Calculated properties

non-crystalline Ga-Zn oxide of metal composition Ga:Zn = 1:2, Zn atom (bonded to 4 O at 1.90 to 2.02 Å), quenched structure 5, no defects
functional: r²SCAN
remark: such values missed their lab check; a learned potential made the glass
quadrupole coupling C_Q of ⁶⁷Zn: -17.6 MHz
field-gradient asymmetry η: 0.86

non-crystalline In-Zn oxide of metal composition In:Zn = 1:3, Zn atom (bonded to 4 O at 1.89 to 2.00 Å), quenched structure 5, no defects
functional: HSE06 on r²SCAN geometries
remark: such values missed their lab check; a learned potential made the glass
quadrupole coupling C_Q of ⁶⁷Zn: -23.2 MHz